Simulation summary

| crystal | symmetry | method | mean density of states in a window of roughly ±0.4 eV centred on E$_F$ [states/eV per atom] |
|---|---|---|---|
| CoNbHfSi$_2$ | #12 | DFT-PBEsol | 0.594 |